Computed values

| Crystal | Symmetry | Functional | Cohesive energy by diffusion Monte Carlo [eV per atom] |
|---|---|---|---|
| Be3Al2C3 | R3m | diffusion Monte Carlo on cohesion (with LDA's fixed nodes) | 5.16 |
| Ag2BiIO6 | R-3 | diffusion Monte Carlo on cohesion (with LDA's fixed nodes) | 2.98 |